At the SevenNet-l3i5 (machine-learned potential) level, Sn2AlLiO6 (space group R3, rhombohedral) shows a bulk modulus of 143 GPa.

At the MEAM (force field) level, Cu2Co3 (space group Immm, orthorhombic) shows a bulk modulus of 169 GPa.